We ran r2SCAN on Mg13In3 [Amm2] and found that its net spin moment is 0.00 μB per atom.
When Ho2CuGe4O12 [P-1] is calculated with HSE06 with spin-orbit coupling where it matters, at 300 K (remark: without spin-orbit coupling), the HSE06 hole DOS mass is 2.80 m_0.
When a dilute solid solution of phosphorus in Ti5TaN6 [C2/m] is calculated with r2SCAN, the ΔH_sol(P on N site) is 1.88 eV, the solution energy of P on the N site at saturation is 3.55 eV and the volume change per P atom substituting for N is 11.5 Å^3.
When Ba16Sn7SiS32 [P1] is calculated with r2SCAN+rVV10, the net spin moment is 0.00 μB per atom.